SevenNet-0 (machine-learned potential) run on Pt2Si (Fmmm), neutral Si vacancy, under +1.2% of biaxial strain in the (110) plane, 24-atom cell, Pt-rich finished: formation energy E_f = 0.63 eV
BLYP run on Co₂PtNi₃Si₆ (Pm), neutral Vac_Ni (site 2 of 3), 24-atom cell, chemical potentials of the pure elements (remark: doubtful: it includes the strain energy of another functional's geometry) finished: formation energy E_f = 1.06 eV
PET-OMat-S+D3(BJ) (machine-learned potential) run on YSc₂InN₄ (I4̄m2), neutral Vac_In, 32-atom cell, chemical potentials of the pure elements finished: formation energy E_f = 4.52 eV
r²SCAN run on CdInGaSe4 (I-4), neutral H interstitial, 35-atom cell, from the pure elements (remark: doubtful) finished: formation energy E_f = 1.74 eV
GGA-PBE run on ordered In₀.₅GaAl₀.₅O₃ (R3), neutral Ga_Al, 40-atom cell, chemical potentials of the pure elements finished: formation energy E_f = 2.91 eV
MACE-MPA-0 (machine-learned potential) run on YScN₂ (Pmmn), neutral Oᵢ, 32-atom cell, chemical potentials of the pure elements finished: formation energy E_f = -0.08 eV
MACE-MPA-0 (machine-learned potential) run on ordered HfTe₁.₅S₁.₅, neutral Te_S (site 3 of 3) in a sheet, 32-atom simulation cell, biaxially strained in-plane by +1%, relative to the pure elements finished: formation energy E_f = 0.96 eV
GGA-PBE run on ordered Si₀.₅Ge₀.₅ (Pmm2), neutral Vac_Si (next to 3 Ge and 1 Si), 32-atom supercell, Ge-rich conditions finished: formation energy E_f = 2.98 eV
r2SCAN+SOC run on cesium superoxide (I4/mmm), neutral Oᵢ, in-plane strain: -2% biaxial, plane: (001), cell size: 24 atoms, μ_Cs at the Cs-rich limit (remark: doubtful: it includes the strain energy of another functional's geometry) finished: formation energy E_f = 1.54 eV
SCAN run on niningerite (magnesium sulfide), neutral Vac_S, 32-atom supercell, S-rich conditions finished: formation energy E_f = 4.83 eV
PBEsol+D3(BJ) run on CuBiSCl₂ (Cmcm), neutral Sᵢ, 30-atom cell, chemical potentials of the pure elements (remark: doubtful: it includes the strain energy of another functional's geometry) finished: formation energy E_f = 0.44 eV
GGA-PBEsol run on NaInSe₂ (R3̄m), neutral Cuᵢ, 28-atom cell, chemical potentials of the pure elements finished: formation energy E_f = 1.06 eV